Task: estimate the PBEsol ΔSCF on r2SCAN+rVV10 geometries result for a C atom (bonded to 3 H and Al; one of 3 alike) of intact adsorbed AlMe3 on a-Si2N2O carrying 1.7 NH2, 3.4 OH and 3.4 NH groups per square nanometre (adsorbed at a surface density of 0.85 × 10¹⁴ per cm²) (remark: not checked against measurements; one small patch, and a learned potential made the glass; the surface is metastable, as it has a lower form).
Answer: C 1s photoelectron binding-energy shift ΔEb, taking C bonded to 3 H and Al in gaseous (CH3)3Al as zero -1.60 eV

Q: What does HSE06 hybrid DFT give for the Cl_O-N_O associate in baddeleyite (zirconium dioxide) (charge +3, spin 1/2, on the O site with 3 Zr at a mean 2.09 Å and the O site with 3 Zr at a mean 2.09 Å, about C1 symmetry, nucleus: O with 1 N at 1.37 Å and 3 Zr at 2.26 to 2.29 Å, 1.37 Å from the atom with the most spin)?
A: The oxygen-17 hyperfine interaction tensor eigenvalue closest to zero is 8.57 MHz, the ¹⁷O HFC principal value Aii (second largest in magnitude) is 12.3 MHz, the ¹⁷O A-tensor eigenvalue of largest magnitude is -62.0 MHz and the core-polarization contribution to the ¹⁷O isotropic hyperfine coupling constant is 18.2 MHz.

Q: What does RPBE on rescaled rev-vdW-DF2 geometries give for P out-diffusion at the Al-terminated γ-TiAl(110) surface (indices of the four-atom cell, 1.5 P atoms/nm², from its most stable site up to 2.15 Å deep to that on the surface) (remark: not checked against measurements; the saddle leads to a state with a displaced host atom; not the effective barrier, as the route passes a lower minimum that would trap the atom)?
A: The transition-state energy relative to the initial state, excluding zero-point energy is 0.41 eV.

Task: estimate the HSE06 hybrid DFT result for the point defect N_O in argutite (germania) (spin state with total moment 0 μB for defect charge +5 and 1 μB for defect charge +4, metastable form of the defect at charge +5) (remark: it has rearranged away from the named sites; the same atoms are lower as another defect; an unsure charge correction; such barriers missed their lab check, and real ones can be far lower).
Answer: Marcus barrier height for electron trapping at the defect with charge +5 0.70 eV, classical activation energy for hole capture at charge +4, from the CC diagram 0.41 eV and Marcus barrier height for hole trapping at the defect with charge +4 0.40 eV

Q: What does harmonic transition-state theory on rev-vdW-DF2 give for the reaction SiHSi* → SiH* + Si* on Rh(100) (remark: this method missed its lab check on barriers)?
A: The log10 of the backward rate constant in site⁻¹ s⁻¹ at 300 °C and unit coverages is 2.5.

Task: estimate the RPBE//rev-vdW-DF2 result for Mo(N(CH3)2)4 adsorbed on Mo(321) precovered with 6.6 CO per nm² (simulation cell of 1.67 nm² in the surface plane) (remark: the same calculation in rev-vdW-DF2 missed its lab check on clean surfaces; the layer rearranges into a higher form than its reference, and a lower one may exist).
Answer: binding energy to the surface (negative if bound) 0.56 eV

Task: estimate the r2SCAN on r2SCAN+rVV10 geometries result for the reaction Ta-O + H2S → Ta-SH + H-O of one molecule with one Ta-O bond in Ta2O5 in the amorphous state (minimum from a search over such bonds) (remark: the same calculation in r2SCAN+rVV10 missed its lab check on reaction energies; a learned potential made the glass; the search is unsure in glasses with a metal; the attacked bond doesn't fully break).
Answer: energy of reaction from the separated gas molecule and glass, negative when energetically favored 0.32 eV

Q: What does r2SCAN meta-GGA give for the point defect Li_Hf in baddeleyite-type hafnia (charge -1, C1 symmetry, atom: the defect's O, with 1 O, 1 Li and 1 Hf as neighbours)?
A: The on-site force constant along the stiffest axis (all other atoms fixed) is 23.3 eV/Å², the on-site force constant along the intermediate principal axis (all other atoms fixed) is 9.21 eV/Å² and the minimum principal value of the onsite force-constant tensor Φii (all other atoms clamped) is 4.04 eV/Å².

Q: What does r2SCAN molecular dynamics give for the recoil ejection of O from the surface of bare wurtzite ZnO(10-10) (kick along the outward normal to the O atom, which has 4 O-Zn bonds to the surface and lies 0.99 Å below the highest atom, 1.34 nm² cell at 0 K, one trajectory after a recoil of 8.016 eV)?
A: The force pulling the O atom back toward the surface at 57.2 fs is 0.83 eV/Å and the force pulling the O atom back toward the surface at 74.89 fs is 0.41 eV/Å.

Q: What does transition-state theory on HSE06-D3(BJ)//r2SCAN+rVV10 with a CCSD(T) cluster correction give for the reaction O-SiH2Me* + NH3 → O-SiHMe(NH2)* + H2 (co-reactant's ligand exchange; following O-H* + SiH3Me → O-SiH2Me* + H2; the grafted Si is bonded to one O of the surface) on α-cristobalite SiO2(101) with 4.9 single silanols per nm² (1.63 nm² cell) (remark: r2SCAN+rVV10 missed its lab check on barriers; a higher saddle may lie on the way)?
A: The log10 of the reaction rate per free site (s⁻¹) from the gas phase at 1 Torr and 100 °C is -11.4, the log10 of the reaction rate per free site (s⁻¹) from the gas phase at 1 Torr and 200 °C is -9.0, the log10 of the reaction rate per free site (s⁻¹) from the gas phase at 1 Torr and 300 °C is -7.4, the log10 of the reaction rate per free site (s⁻¹) from the gas phase at 1 Torr and 400 °C is -6.2, the log10 of the first-order rate constant in s⁻¹ for barrier crossing from the adsorbed state at 100 °C is -9.4 and the log10 of the first-order rate constant in s⁻¹ for barrier crossing from the adsorbed state at 200 °C is -5.2.

Q: What does HSE06 hybrid DFT give for the Ga_Al-La_Al associate in sapphire (aluminum oxide) (charge +1, spin 1/2, about C1 symmetry, nucleus: Al with 6 O at 1.85 to 1.98 Å, 1.87 Å from the atom with the most spin) (remark: the isotropic part lacks core polarization)?
A: The ²⁷Al principal hyperfine constant Aii (smallest in magnitude) is -12.2 MHz, the aluminum-27 A-tensor principal value ranked second by magnitude is -14.3 MHz and the aluminum-27 A-tensor principal value with the largest magnitude is -14.9 MHz.

Task: estimate the LDA on r2SCAN+rVV10 geometries result for the Mo/o-ZrO2/Mo stack in short circuit ((001)-oriented Pca2_1 film, (110)-oriented metal) (8 cation planes thick, bcc Mo strained to fit the film, abrupt single-domain model, polarization counted from cubic fluorite, with 1/2 O removed for each outermost cation at its top interface) (remark: not checked against measurements).
Answer: difference in average electron barrier height of the two interfaces (polarization up minus down) -0.14 eV and energy difference between polarization states (up minus down) 0.05 J m-2

Task: estimate the r2SCAN meta-GGA result for a V_N carrying 2 extra H atoms near the Al2O3/GaN(0001) heterointerface (1.5 Å into the GaN from its (0001) gallium-face interface with Al2O3 (interface 1)) (remark: one site in one model; the defect moves or rebonds away from this site; includes a wider rearrangement of the stack; the passivant doesn't stay bonded at the defect; its depth differs with its charge; not checked against measurements).
Answer: EB (positive = exothermic binding) from 2 atomic H, same charge +3 on both sides of the reaction 3.90 eV, energy to remove 2 H atoms to the free-atom limit, Fermi level at the top of the GaN valence band 5.42 eV and binding energy relative to 2 atomic H (positive if bound), Fermi level at the center of the GaN bandgap 3.73 eV

Q: What does HSE06 on r2SCAN geometries give for an O atom (bonded to 1 In and 2 Zn; 3.44 Å from the defect) at interstitial H (charge -1; as a hydroxyl; nearest metals Ga at 2.3 Å, Zn at 2.3 Å, Zn at 2.6 Å, Zn at 2.7 Å and Zn at 2.8 Å) in amorphous InGaZnO_x (In/Ga/Zn molar ratio 1/3/6) (remark: such values missed their lab check; a learned potential made the glass; metals trap two of the electrons, and in HSE06 such forms are almost never as stable as charge +1)?
A: The ¹⁷O NMR quadrupolar coupling parameter C_Q is 4.93 MHz.

Q: What does LAK + Landauer transport give for the bcc W Σ5 (310)[001] symmetrical tilt grain boundary containing Ru (substitutional at W site, 1.26 solute atoms/nm²) (remark: the same calculation in r2SCAN missed its lab check on pure metals' clean boundaries; may not be converged)?
A: The increase in resistance-area product over the clean boundary is 0.010 fΩ m², the Sharvin-corrected specific resistance is 1.30 fΩ m², the electron reflection coefficient R (mean) is 49.9 % and the specific Landauer conductance (per unit area) is 0.3838 ×10¹⁵ S/m².

Task: estimate the BEEF-vdW + harmonic transition-state theory on rescaled rev-vdW-DF2 geometries and vibrations result for hydrogen in-diffusion at the ferromagnetic nickel(100) surface (H coverage 1.8 atoms/nm², from the most stable surface site to the most stable subsurface site up to 2.15 Å deep, tunneling neglected) (remark: the same calculation in rev-vdW-DF2 missed its lab check).
Answer: rate constant at 200 °C expressed as log₁₀(k/s⁻¹) 1.7, rate constant at 300 °C expressed as log₁₀(k/s⁻¹) 3.7 and rate constant at 400 °C expressed as log₁₀(k/s⁻¹) 5.0